Computed values

Formula  Method  Remark  Allen–Feldman thermal conductivity κ_AF at T = 100 K [W m⁻¹ K⁻¹]  Allen–Feldman thermal conductivity κ_AF at T = 150 K [W m⁻¹ K⁻¹]  Allen–Feldman thermal conductivity κ_AF at T = 200 K [W m⁻¹ K⁻¹]  Allen–Feldman thermal conductivity κ_AF at T = 250 K [W m⁻¹ K⁻¹]  Allen–Feldman thermal conductivity κ_AF at T = 400 K [W m⁻¹ K⁻¹]  Allen–Feldman thermal conductivity κ_AF at T = 500 K [W m⁻¹ K⁻¹]
a-Si0.53Ca0.47O0.813N0.478  r2SCAN+rVV10  a learned potential made the glass; this method failed its lab check; its conductivities tend to be low  0.476  0.659  0.780  0.863  1.00  1.05